Simulation summary

Li2NbSbO6 (space group R-3) by PBEsol -> m_e* 0.73 m₀
Cs3KAg4O4 (space group P1, no. 1) by PBEsol -> m_e* 1.47 m₀
AgAlSnTe2S2 (space group C2) by r2SCAN+rVV10 (remark: doubtful: it includes the strain energy of another functional's geometry) -> ΔE_mix vs. I-4 AgAlSnTe4 and I-4 AgAlSnS4 20.75 meV atom⁻¹
Sc2MoAl3 (space group R-3m, no. 166) by PBEsol -> elastic stiffness constant C33 229.0 GPa, elastic stiffness constant C44 77.70 GPa, Poisson's ratio (Hill) 0.243, speed of sound (longitudinal, polycrystalline) 6.991 km s⁻¹, transverse elastic wave velocity in the polycrystal 4.071 km s⁻¹, Debye temperature from elastic constants 515.5 K
Zr4Al (space group I4/m, no. 87) by HSE06 -> density of states N(E) averaged over approximately E_F ± 0.4 eV 0.911 states/eV per atom
Cd2Hg2ZnSe5 (space group Cm, no. 8), (001)-plane biaxial strain: +0.75% by Stillinger-Weber (force field) -> mean atomic volume 27 A^3/atom
AgSc2Au (space group Fm-3m, no. 225), same cell size and shape as MgSc2Au by PBEsol (remark: doubtful) -> EPC constant λ 0.910, average distance an electron travels between collisions at 300 K 2.267 nm
Ag2CdSiSe4 (space group Pmn21, no. 31) by PBEsol -> transverse elastic wave velocity in the polycrystal 1.648 km s⁻¹, Debye temperature from elastic constants 189.6 K